formula  space group  theory  hyperbolic spectral bandwidth Δ(ħω) [eV]  absorptive part ε$_{2}$ of the interband dielectric function averaged from 800 to 2500 nm
Sn$_{4}$Pd$_{3}$IrCa$_{2}$  P$\bar{4}$m2, #115  r2SCAN  0.00  38